Within DFT-r2SCAN, TmMo₆S₈ [R3̄, No. 148] is found to have an atomic volume of 18.0 Å^3/atom. Electrons as charge carriers in SiO₂ [P2₁/c, No. 14] was studied in r2SCAN + spin-orbit coupling, where its thermopower S with 1e+18 carriers/cm³ at 300 K equals -413 uV/K, its thermopower S with 1e+19 carriers/cm³ at 300 K equals -222 uV/K and its thermopower S with 1e+20 carriers/cm³ at 300 K equals -73 uV/K. Within HSE06 + spin-orbit coupling, holes in Pb3TiO5 [P21] is found to have a thermopower S with 1e+18 carriers/cm³ at 600 K of 624 uV/K, a thermopower S with 1e+19 carriers/cm³ at 600 K of 427 uV/K, a thermopower S with 1e+20 carriers/cm³ at 600 K of 235 uV/K and a thermopower S with 1e+21 carriers/cm³ at 600 K of 87 uV/K. IrTe6Br3 [R-3c] was studied in r2SCAN+rVV10, where its mean on-site interatomic force constant (IFC) for Ir equals 258 N/m, its mean on-site interatomic force constant (IFC) for Te equals 125 N/m and its mean on-site interatomic force constant (IFC) for Br equals 39 N/m. Within DFT-r2SCAN, the Mg 2p level in Mg₂GeO₄ [Pnma, No. 62] (reference: magnesium, in space group 194) is found to have a core-level-to-VBM binding energy difference of 47.78 eV, a core-level shift (CLS) of -1.72 eV, a core-level shift in the initial-state approximation of -4.19 eV and a final-state relaxation component of ΔBE of 2.47 eV. Within r2SCAN+rVV10, Sr₂SiTe₂Se₂ [P2₁/m, No. 11] is found to have a Sr root mean square displacement (1D RMSD) at 0 K of 0.049 Å, a Si root mean square displacement (1D RMSD) at 0 K of 0.050 Å, a Te root mean square displacement (1D RMSD) at 0 K of 0.046 Å and a Se root mean square displacement (1D RMSD) at 0 K of 0.046 Å. Within HSE06 + spin-orbit coupling, electrons as charge carriers in YScO₂Se [P2₁/m, No. 11] is found to have a thermopower S with 1e+18 carriers/cm³ at 300 K of -511 uV/K, a thermopower S with 1e+19 carriers/cm³ at 300 K of -314 uV/K, a thermopower S with 1e+20 carriers/cm³ at 300 K of -136 uV/K and a thermopower S with 1e+21 carriers/cm³ at 300 K of -36 uV/K. CaY₂Si₂S₈ [Cc, No. 9] was studied in DFT-r2SCAN, where its calculated minimum direct band gap equals 3.13 eV. Within HSE06 + spin-orbit coupling, AgIn₂PSe₂ [I4̄m2, No. 119] is found to have an intrinsic a-axis thermopower at 600 K of -499 uV/K, an intrinsic a-axis thermopower at 900 K of -321 uV/K, a Seebeck coefficient along c at zero doping and T = 600 K of -556 uV/K and a Seebeck coefficient along c at zero doping and T = 900 K of -389 uV/K. Holes in Pb2HgO2Cl2 [C2/m] was studied in r2SCAN + spin-orbit coupling, where its thermopower S with 1e+18 carriers/cm³ at 600 K equals 607 uV/K, its thermopower S with 1e+19 carriers/cm³ at 600 K equals 410 uV/K, its thermopower S with 1e+20 carriers/cm³ at 600 K equals 225 uV/K and its thermopower S with 1e+21 carriers/cm³ at 600 K equals 89 uV/K. Within r2SCAN+rVV10, Rb₂AgPS₄ [P1̄, No. 2] (at 300 K) is found to have a frequency at which the normalised accumulated lattice thermal conductivity reaches 50% of 23 1/cm and a frequency at which the normalised accumulated lattice thermal conductivity reaches 90% of 91 1/cm. beta-Dy₂B₄O₉ was studied in DFT-r2SCAN, where its optical dielectric constant equals 3.40, its ε_ionic equals 7.65, its refraction index equals 1.85, its optical anisotropy Δn equals 0.038, its reflectance R (hν < E_g) equals 0.088 and its electronic polarizability volume equals 14.6 Å³ per formula unit. Within DFT-r2SCAN, SmPS [Pnma, No. 62] is found to have a maximum phonon frequency of 430 1/cm, an average phonon wavenumber of 211 1/cm, a θ_D (from mean phonon frequency) of 404 K, a maximum phonon gap width Δω_max of 47 1/cm, a ZPE of 39.2 meV atom⁻¹ and a specific heat at constant volume at 298 K of 0.317 kJ/(kg K). Electrons as charge carriers in wurtzite-derived Mg₂PN₃ was studied in r2SCAN + spin-orbit coupling, where its max. power factor/τ (T = 300 K) equals 11 ×10¹⁰ W/(m K² s), its max. power factor/τ (T = 600 K) equals 37 ×10¹⁰ W/(m K² s) and its max. power factor/τ (T = 900 K) equals 65 ×10¹⁰ W/(m K² s). TlAgZnF₆ [P3̄1c, No. 163] was studied in DFT-r2SCAN, where its Tl root mean square displacement (1D RMSD) at 298 K equals 0.139 Å, its Ag root mean square displacement (1D RMSD) at 298 K equals 0.141 Å, its Zn root mean square displacement (1D RMSD) at 298 K equals 0.133 Å and its F root mean square displacement (1D RMSD) at 298 K equals 0.164 Å. Within r2SCAN+rVV10, HfSeS [P3m1, No. 156] is found to have a maximum phonon frequency of 316 1/cm, a frequency of the uppermost LO branch as q → 0 of 316 1/cm, an average phonon wavenumber of 177 1/cm, a θ_D (from mean phonon frequency) of 339 K, a maximum phonon gap width Δω_max of 0 1/cm and a ZPE of 32.9 meV atom⁻¹. Ca₂ZrVO₆ [P2₁/c, No. 14] was studied in r2SCAN+U and HSE06, where its frequency of the most intense IR-active phonon equals 249 1/cm, its IR intensity of the most intense mode equals 1849 km/mol, its total infrared absorption intensity equals 15491 km/mol and its maximum polar LO phonon wavenumber equals 787 1/cm. Within HSE06 + spin-orbit coupling, holes in In4S3 [Pnnm] is found to have a thermopower S with 1e+18 carriers/cm³ at 900 K of 584 uV/K, a thermopower S with 1e+19 carriers/cm³ at 900 K of 399 uV/K, a thermopower S with 1e+20 carriers/cm³ at 900 K of 215 uV/K and a thermopower S with 1e+21 carriers/cm³ at 900 K of 66 uV/K. Within DFT-r2SCAN, Sr₇Os₄O₁₉ [C2/m, No. 12] (at 600 K) is found to have a frequency at which the normalised accumulated lattice thermal conductivity reaches 50% of 51 1/cm and a frequency at which the normalised accumulated lattice thermal conductivity reaches 90% of 233 1/cm. Electrons as charge carriers in LiCaGaF₆ [P3̄1c, No. 163] was studied in r2SCAN + spin-orbit coupling, where its thermopower S with 1e+18 carriers/cm³ at 300 K equals -430 uV/K, its thermopower S with 1e+19 carriers/cm³ at 300 K equals -236 uV/K and its thermopower S with 1e+20 carriers/cm³ at 300 K equals -79 uV/K. Within DFT-r2SCAN, LaCrS₃ [Pnma, No. 62] (at 300 K) is found to have a grain-interior phonon thermal conductivity parallel to a at 100 nm grain size of 2.2 W/(m K), a κ_L along b in a single 100 nm grain of 5.7 W/(m K) and an intragranular κ_lat along the c axis (grain size 100 nm) of 2.3 W/(m K). AgZn₃(CO₃)₄ [C2, No. 5] (at 300 K) was studied in DFT-r2SCAN, where its frequency at which the normalised accumulated lattice thermal conductivity reaches 50% equals 52 1/cm and its frequency at which the normalised accumulated lattice thermal conductivity reaches 90% equals 157 1/cm. Within DFT-r2SCAN, SmBi₂O₄I [P4/mmm, No. 123] is found to have an rms displacement of Sm along c at 298 K of 0.091 Å, a square root of the mean-square displacement (MSD) of Sm along an axis normal to c at 298 K of 0.070 Å, an rms displacement of Bi along c at 298 K of 0.080 Å, a square root of the mean-square displacement (MSD) of Bi along an axis normal to c at 298 K of 0.077 Å, an rms displacement of O along c at 298 K of 0.097 Å and a square root of the mean-square displacement (MSD) of O along an axis normal to c at 298 K of 0.081 Å. Within DFT-r2SCAN, Ag₂BeSnSe₄ [I4̄, No. 82] is found to have a powder d_eff of 85.2 pm/V, a d_max for E(2ω) ∥ E(ω) of 116 pm/V and a Miller coefficient of 0.221 pm/V. Within DFT-r2SCAN, Mg7SiN6 [Ibam] is found to have an ε_s of 13.0. Within r2SCAN+rVV10 and r2SCAN, ordered GaSb₀.₇₅As₀.₂₅ [I4̄2m, No. 121] is found to have an α_e of 0.023, an E_b (electron polaron) of 0.70 meV, a polaron effective mass m*_p (electron) of 0.033 mₑ, a Fröhlich α (holes) of 0.070, a binding energy of the hole polaron of 2.1 meV and a m* (hole polaron) of 0.33 mₑ. antifluorite Mg₂Sn [Fm3̄m, No. 225] was studied in DFT-r2SCAN, where its Mg root mean square displacement (1D RMSD) at 0 K equals 0.063 Å and its Sn root mean square displacement (1D RMSD) at 0 K equals 0.040 Å. Holes in Cs2Ni3S4 [P63/mmc] was studied in r2SCAN + spin-orbit coupling (remark: The undoped crystal's own electrons and holes change the coefficient by 10 μV/K or more up to 10¹⁹ per cm³ at 900 K, and the second set's often at heavier doping and lower temperature too. Those values, of which some even have their sign reversed, hang on the gap, and on giving electrons and holes the same relaxation time. r2SCAN usually makes a gap too narrow. HSE06 gives these bands a gap of 2.37 eV), where its max. power factor/τ (T = 300 K) equals 10 ×10¹⁰ W/(m K² s), its max. power factor/τ (T = 600 K) equals 10 ×10¹⁰ W/(m K² s) and its max. power factor/τ (T = 900 K) equals 9.0 ×10¹⁰ W/(m K² s). Within DFT-r2SCAN, CuAu-I-type GaSb₀.₅As₀.₅ is found to have a mean static relative permittivity ε_s of 15.9, an average polar phonon energy of 32 meV and an average phonon energy of 20 meV. Within r2SCAN+rVV10, ZrGeTe₄ [Cmc2₁, No. 36] is found to have a maximum phonon frequency of 240 1/cm, a frequency of the uppermost LO branch as q → 0 of 240 1/cm, an average phonon wavenumber of 125 1/cm, a θ_D (from mean phonon frequency) of 239 K, a maximum phonon gap width Δω_max of 40 1/cm and a ZPE of 23.2 meV atom⁻¹. AgZnGaS₃ [Cm, No. 8] was studied in DFT-r2SCAN, where its mean vibrational wavenumber of the Ag sublattice equals 72 1/cm, its mean vibrational wavenumber of the Zn sublattice equals 146 1/cm, its mean vibrational wavenumber of the Ga sublattice equals 179 1/cm and its mean vibrational wavenumber of the S sublattice equals 267 1/cm. 3R-InSe was studied in r2SCAN+rVV10 and r2SCAN, where its α_e equals 0.271, its E_b (electron polaron) equals 7.0 meV, its polaron effective mass m*_p (electron) equals 0.12 mₑ, its Fröhlich α (holes) equals 0.566, its binding energy of the hole polaron equals 15 meV and its average energy of the polar longitudinal-optic modes equals 26 meV.